First-principles data

r²SCAN+rVV10 predicts that an unsupported 6-cation-layer Hf0.5Zr0.5O2 (100) slab cleaved from the monoclinic P21/c phase (alternating Hf and Zr planes, 1 O per surface per 27 Å² cell replaced by 2 Cl each) (remark: not checked against measurements; the k-mesh can miss a band edge) has an energy from the valence band maximum to the vacuum level (average of both surfaces) of 8.01 eV, an electron affinity averaged over both surfaces of 4.68 eV and a calculated band gap (counting any surface states) of 3.33 eV.

HSE06 on r²SCAN+rVV10 geometries predicts that a freestanding HfO2 membrane with (112) faces and 6 cation layers, derived from the tetragonal P42/nmc polymorph (clean slab with symmetry constraints, indexed to a 3.6 × 3.6 × 5.2 Å bulk cell) (remark: not checked against measurements; keeps its phase only while its symmetry is held; the k-mesh can miss a band edge) has an energy from the valence band maximum to the vacuum level (average of both surfaces) of 6.18 eV, an electron affinity averaged over both surfaces of 1.31 eV and a calculated band gap (counting any surface states) of 4.87 eV.

one-shot HSE06 on r²SCAN+rVV10 orbitals and geometries predicts that an isolated slab with 5 metal-atom layers built from bulk ferroelectric Pca21 ZrO2 in the (111) orientation (top and bottom surfaces each with 2 NH replacing oxygen per 46 Å² cell, polar direction c) (remark: this method missed its lab check; sensitive to the arrangement of H; the k-mesh can miss a band edge) has an ionisation potential from the bulk valence band maximum at the positively polarised face of 6.22 eV and a bulk-based ionization potential (IP) of the negative polar face of 7.62 eV.